First-principles data

We ran GGA-PBE on the (110) surface of rock-salt ZrN (Fm-3m) (6.5 Å film) and found that its mean density of states in a window of roughly ±0.2 eV centred on EF is 0.494 states/eV per atom. When a (010)-oriented MoW3 surface (Cmmm) (slab thickness = 6.7 Å) is calculated with r2SCAN meta-GGA (remark: doubtful), the mean density of states in a window of roughly ±0.2 eV centred on EF is 0.744 states/eV per atom. When S4Ta2Zn (P-3m1) is calculated with DFT-LDA (remark: doubtful), the mean density of states in a window of roughly ±0.2 eV centred on EF is 0.165 states/eV per atom. We ran GGA-PBE on a (100)-oriented O4VW surface (Cmmm) (slab thickness = 13.3 Å) and found that its mean density of states in a window of roughly ±0.2 eV centred on EF is 0.390 states/eV per atom, its spin polarization around the Fermi energy is 51.27 % and its maximum local spin moment is 1.257 μB. We ran RPBE on Cu2HfP2 (P-3m1) and found that its mean density of states in a window of roughly ±0.2 eV centred on EF is 0.123 states/eV per atom. When a (001)-oriented NbS2 surface (I41/amd) (slab thickness = 7.2 Å) is calculated with RPBE (remark: doubtful), the mean density of states in a window of roughly ±0.2 eV centred on EF is 0.318 states/eV per atom. When a 2D sheet of Se4SnTi (Pmn21) (1-layer) is calculated with optB88-vdW, the mean density of states in a window of roughly ±0.2 eV centred on EF is 0.253 states/eV per atom. We ran LDA (VWN) on a 2D sheet of As2Pd (I4/mmm) (N = 5 layers) (remark: doubtful) and found that its mean density of states in a window of roughly ±0.2 eV centred on EF is 0.425 states/eV per atom. We ran GGA-PBE on a (0001)-oriented Ga2Li3 surface (R-3m) (slab thickness = 13.8 Å) and found that its mean density of states in a window of roughly ±0.2 eV centred on EF is 0.418 states/eV per atom. When SeTeZr (P3m1) is calculated with r2SCAN meta-GGA, the mean density of states in a window of roughly ±0.2 eV centred on EF is 0.185 states/eV per atom and the mean magnitude of the group velocity on the Fermi surface is 3.995 10⁵ m/s. We ran DFT-LDA on the (11-20) surface of PbSi7 (R3m) (3.9 Å film) and found that its mean density of states in a window of roughly ±0.2 eV centred on EF is 0.332 states/eV per atom. When B2Co2La (I4/mmm) is calculated with vdW-DF2, the mean density of states in a window of roughly ±0.2 eV centred on EF is 0.432 states/eV per atom. We ran RPBE on a (10-10)-oriented HfN2Ti surface (P-3m1) (slab thickness = 7.9 Å) and found that its mean density of states in a window of roughly ±0.2 eV centred on EF is 0.389 states/eV per atom. We ran GGA-PBEsol on a (110)-oriented B4OsRu surface (Pmm2) (slab thickness = 12.2 Å) and found that its mean density of states in a window of roughly ±0.2 eV centred on EF is 0.296 states/eV per atom. We ran GGA-PBEsol on a (110)-oriented Al2IrRh surface (P4/mmm) (slab thickness = 10.5 Å) and found that its mean density of states in a window of roughly ±0.2 eV centred on EF is 0.373 states/eV per atom. We ran GGA-PBEsol on the (001) surface of WGe2 (I4/mmm) (16.4 Å film) and found that its mean density of states in a window of roughly ±0.2 eV centred on EF is 0.624 states/eV per atom. When a (11-20)-oriented Al4NiRu surface (R-3m) (slab thickness = 6.1 Å) is calculated with GGA-PBEsol, the mean density of states in a window of roughly ±0.2 eV centred on EF is 0.524 states/eV per atom. When a (10-10)-oriented MoN2W surface (P-3m1) (slab thickness = 4.9 Å) is calculated with DFT-LDA (remark: doubtful), the mean density of states in a window of roughly ±0.2 eV centred on EF is 0.441 states/eV per atom. We ran GGA-PBEsol on a (001)-oriented film of Al2Co (approximately 8 Å thick) (remark: doubtful) and found that its mean density of states in a window of roughly ±0.2 eV centred on EF is 1.095 states/eV per atom. When the (100) surface of Pt2Si (I4/mmm) (7.9 Å film) is calculated with DFT-LDA, the mean density of states in a window of roughly ±0.2 eV centred on EF is 0.560 states/eV per atom. When a (11-20)-oriented film of AgCo (approximately 8 Å thick, {110} in cubic notation, with rhodium replacing the outermost silver) is calculated with DFT-LDA, the mean density of states in a window of roughly ±0.2 eV centred on EF is 1.386 states/eV per atom, the spin polarization around the Fermi energy is -74.60 % and the maximum local spin moment is 1.937 μB. We ran r2SCAN+D3(BJ) on a (001)-oriented Ca2CuO3 surface (Immm) (slab thickness = 6.0 Å) (remark: doubtful) and found that its mean density of states in a window of roughly ±0.2 eV centred on EF is 0.107 states/eV per atom. We ran GGA-PBE on CN2Ti2V (P-3m1) (remark: doubtful) and found that its mean density of states in a window of roughly ±0.2 eV centred on EF is 0.471 states/eV per atom. We ran r2SCAN meta-GGA on a (10-10)-oriented CHfN2Zr2 surface (P-3m1) (slab thickness = 11.2 Å) and found that its mean density of states in a window of roughly ±0.2 eV centred on EF is 0.261 states/eV per atom. We ran optB86b-vdW on the (110) surface of Ru (Fm-3m) (6.7 Å film) and found that its mean density of states in a window of roughly ±0.2 eV centred on EF is 1.174 states/eV per atom. When a (11-20)-oriented FeNi surface (P-6m2) (slab thickness = 6.2 Å) is calculated with optB88-vdW (remark: doubtful), the mean density of states in a window of roughly ±0.2 eV centred on EF is 1.052 states/eV per atom and the spin polarization around the Fermi energy is -68.35 %. We ran PW91 on a (0001)-oriented hcp Pd surface (P63/mmc) (slab thickness = 6.8 Å) and found that its mean density of states in a window of roughly ±0.2 eV centred on EF is 2.396 states/eV per atom. We ran r2SCAN meta-GGA on a (100)-oriented NbO4V surface (I-4m2) (slab thickness = 5.8 Å) (remark: doubtful) and found that its mean density of states in a window of roughly ±0.2 eV centred on EF is 0.150 states/eV per atom and its spin polarization around the Fermi energy is 39.19 %. We ran DFT-LDA on a (100)-oriented film of MoPt (~11 Å thick ({0001} of the parent hexagonal lattice), outermost Mo replaced by Co) and found that its mean density of states in a window of roughly ±0.2 eV centred on EF is 1.132 states/eV per atom, its spin polarization around the Fermi energy is -28.20 % and its maximum local spin moment is 1.705 μB. When Mo2NbW (Cmm2) is calculated with WC, the mean density of states in a window of roughly ±0.2 eV centred on EF is 0.481 states/eV per atom and the mean magnitude of the group velocity on the Fermi surface is 6.903 10⁵ m/s. We ran GGA-PBEsol on a (0001)-oriented hexagonal SnTi3 surface (slab thickness = 4.7 Å) and found that its mean density of states in a window of roughly ±0.2 eV centred on EF is 1.959 states/eV per atom. We ran GGA-PBE on a (100)-oriented MoNTi surface (I-4m2) (slab thickness = 8.5 Å) and found that its mean density of states in a window of roughly ±0.2 eV centred on EF is 0.748 states/eV per atom.